DFT results

Q: What does PBEsol give for the Ruddlesden-Popper phase Sr$_{4}$Ti$_{3}$O$_{10}$ with 1 Pb substituted for Sr in a cell of 2 formula units (σ = 0, P1, ideal-RP-cell axes, a ≤ b) (remark: not checked against measurements)?
A: The lattice constant a is 3.885 Å, the lattice constant b is 3.897 Å, the lattice constant c is 28.101 Å, the volume per formula unit is 212.73 Å³, the mean bond angle at the anions that join octahedra is 174.2 degrees and the largest deviation of a cell angle from 90° is 0.5 degrees.

Task: estimate the PBE0-D3(BJ)//ωB97X-D3(BJ) result for the gas-phase dissociation Ni(Me-amd)2 → Ni(Me-amd) + Me-amd (Me-amd: N,N'-dimethylacetamidinato) (remark: not checked against measurements).
Answer: bond dissociation energy at 0 K 3.56 eV

Task: estimate the r²SCAN result for an O atom (bonded to 1 Ga and 3 Zn; 3.47 Å from the defect) at an O vacancy holding two H (charge +2; as one H on metal and a hydroxyl; the missing O was bonded to 2 In and 1 Zn; nearest metals In at 1.8 Å, Zn at 2.5 Å, Zn at 2.7 Å, In at 2.8 Å and Zn at 3.2 Å) in amorphous In-Ga-Zn oxide (In:Ga:Zn = 2:1:2) (remark: such values missed their lab check; a learned potential made the glass; the structure isn't a minimum in HSE06; includes a lasting rearrangement of the glass).
Answer: quadrupole coupling C_Q of ¹⁷O 2.49 MHz and field-gradient asymmetry η 0.47

Q: What does HSE06 give for H interstitial (H_i) near the interface, o-HfO$_{2}$(100) on a-SiO$_{2}$ (at a depth of 6.1 Å inside orthorhombic HfO$_{2}$ measured from interface 2, with 1 O bond(s) in the +1 charge state and 2 Hf bond(s) in the -1 charge state) (remark: one site in one model; its depth differs with its charge; this method missed its lab check; includes rebonding)?
A: The mass-weighted displacement ΔQ between the charge states (+1/-1) is 8.0 amu^½ Å.

Task: estimate the HSE06 ΔSCF on r²SCAN geometries result for the $\mathrm{P_{In}}$-$\mathrm{O_{P}}$ complex in zinc-blende indium monophosphide [F$\bar{4}$3m] (charge +3, atom: O with 1 P at 1.52 Å, part of the defect) (remark: such values missed their lab check; one k-point can split like atoms by about 0.3 eV).
Answer: core-level O 1s binding-energy shift (relative to O on P's site at charge +1) 0.62 eV

Q: What does HISS give for the $\mathrm{S_{Ge}}$-$\mathrm{C_{Ge}}$ complex in diamond-cubic germanium [Fd$\bar{3}$m] (total spin moment of 1 μB in the +1 charge state and 0 μB in the 0 charge state) (remark: this method missed its lab check)?
A: The transition level above valence band (+1/0) is 0.50 eV and the transition level below conduction band (+1/0) is 0.57 eV.

Task: estimate the r²SCAN result for an O atom (bonded to 2 Ga and 1 Zn; 3.23 Å from the defect) at interstitial H (charge -1; as a hydroxyl; nearest metals Zn at 2.5 Å, Ga at 2.6 Å, Ga at 2.6 Å, Zn at 2.7 Å and Zn at 2.9 Å) in gallium zinc oxide (amorphous, 1 Ga per 1 Zn) (remark: not checked against measurements; a learned potential made the glass; metals trap two of the electrons; without the cell's charged background, about 0.2 eV higher per unit of positive charge; with the core hole its sign may differ).
Answer: initial-state O 1s binding-energy shift (relative to its element's mean in the defect-free film) -0.48 eV and initial-state O 1s binding-energy shift (relative to the same atom without the defect) -0.05 eV

Q: What does transition-state theory on rev-vdW-DF2 with r²SCAN+rVV10's prefactor give for a single Pd adatom on 1L-MoSe$_{2}$ (remark: the same calculation in r2SCAN+rVV10 missed its lab check on barriers)?
A: The rate per path of hopping in the easiest direction (25 °C) is 3.3e+06 s⁻¹, the rate per path of hopping in the easiest direction (100 °C) is 5.6e+07 s⁻¹, the rate per path of hopping in the easiest direction (250 °C) is 1.5e+09 s⁻¹ and the rate per path of hopping in the easiest direction (400 °C) is 8.8e+09 s⁻¹.

Task: estimate the ωB97M(2) with measured sublimation enthalpies and rev-vdW-DF2's formation energy of the solid result for the reaction consuming 5 Ti(C$_{6}$H$_{6}$)$_{2}$(g) and 12 SiHCl$_{3}$(g) and releasing 10 C$_{6}$H$_{6}$(g), 9 SiCl$_{4}$(g) and 6 H$_{2}$(g) per Ti$_{5}$Si$_{3}$(s) formed (remark: the same calculation in ωB97M-V missed its lab check).
Answer: reaction enthalpy at 298 K -6.43 eV

Q: What does RPBE at r²SCAN's lattice give for the $\mathrm{S_{Si}}$-$\mathrm{As_{Si}}$ complex in diamond cubic elemental silicon [Fd$\bar{3}$m] (defect charge +1, point group C3v)?
A: The mean distance from S to 3 Si neighbours (for the defect's S, 64-site cell, one k-point) is 2.290 Å.

Task: estimate the rev-vdW-DF2 result for single Cl atom on IrAl(110) (Al/Ir termination) with 6.8 preadsorbed Al(CH$_{3}$) per nm² (slab cell with a surface area of 1.02 nm²) (remark: the layer rearranges into a higher form than its reference, and a lower one may exist; an adsorbed state may be short-lived).
Answer: shortest bond from adsorbate Cl to surface Al 2.52 Å and shortest bond from adsorbate Cl to surface Ir 2.54 Å

Q: What does HSE06 give for the $\mathrm{V_{O}}$-$\mathrm{Sr_{Hf}}$ complex in monoclinic hafnium(IV) oxide (charge -1, spin 1/2, on the O site with 3 Hf at a mean 2.08 Å, about C1 symmetry, nucleus: O with 4 Hf at 2.17 to 2.28 Å, 2.18 Å from the atom with the most spin)?
A: The isotropic ¹⁷O hyperfine coupling a is -23.2 MHz, the axial ¹⁷O hyperfine coupling b (A∥ = a + 2b) is -5.76 MHz, the quadrupole coupling eQVzz/h of ¹⁷O is 0.64 MHz, the field-gradient asymmetry η is 0.44, the net spin on the atom (in its Voronoi cell) is 0.090 electrons and the net s spin on the atom (in its PAW sphere) is 0.003 electrons.

Task: estimate the PBE0-D3(BJ) result for the gas-phase reaction CrCp2 + H2O → CrCp(OH) + CpH (remark: not checked against measurements; a ground state's spin is unsure).
Answer: reaction entropy at 298 K and 1 bar 63 J/(mol K)

Q: What does r²SCAN ΔSCF give for Hf on Al's site next to Zn on Al's site in alpha-Al2O3 [R-3c] (charge 0, atom: O with 2 Al at 1.84 Å, 1 Hf at 2.05 Å and 1 Zn at 2.31 Å, 2.0 Å from the defect) (remark: such values missed their lab check)?
A: The core-level O 1s binding-energy shift (relative to the perfect crystal) is -0.40 eV, the initial-state part of the O 1s shift (relative to the perfect crystal) is -0.08 eV and the final-state (screening) part of the O 1s shift (relative to the perfect crystal) is -0.32 eV.

Task: estimate the r²SCAN+rVV10 result for one NH3 molecule in GeO$_{2}$ (amorphous) (solute at rest in its lowest-energy site in one amorphous cell, centred 2.54 Å from the nearest atom of the solute-free host, minimum solute–host separation r(H–O) = 1.79 Å) (remark: a learned potential made the glass).
Answer: Bader charge of the molecule 0.19 e, longest bond length in the molecule 1.030 Å, largest displacement of an atom of the glass 0.50 Å and strain energy of the glass 0.92 eV

Task: estimate the PBEsol on rescaled r²SCAN geometries result for a freestanding (001) thin film (t = 1.14 nm) of tantalum monophosphide [I4$_{1}$md] (thickness: 8 atomic layers, termination: asymmetric (Ta on top), top-side adsorbate: ordered F at 9 atoms/nm², temperature: 300 K, transport axis: in-plane <100> with the higher conductance) (remark: not checked against measurements; for the clean film: functionals differ widely on its moments).
Answer: ratio to the clean film's ballistic conductance (along the same crystal direction) 0.705